{"compound": "MgFeIr₂(001)", "space_group": "P4/mmm, tetragonal", "method": "r²SCAN", "r²SCAN adsorption energy of O [eV]": -0.52, "r²SCAN adsorption energy of N [eV]": 0.23, "r²SCAN adsorption energy difference ΔE_N* − ΔE_O* [eV]": 0.75}